Calculated properties

Crystal  Case  Functional  Remark  Isotropic ¹¹⁹Sn hyperfine coupling constant A_iso [MHz]  Axial component b of the tin-119 hyperfine tensor (A∥ = A_iso + 2b) [MHz]
cubic Y2O3  Sn dopant on an Y site, charge 0, spin 1/2, on the Y site with 6 O at a mean 2.28 Å, about S6 symmetry, nucleus: Sn with 6 O at 2.27 to 2.28 Å, part of the defect and with the most spin  r²SCAN on HSE06 geometries  this charge is never the stable one; the isotropic part lacks core polarization  -23794  -8.46